DD-RSH-CAM gives interstitial Al in 2H-molybdenum diselenide (remark: a lower state may be missing; a further charge may be stable; this method missed its lab check) a lowest charge state that is stable of 0.00 e.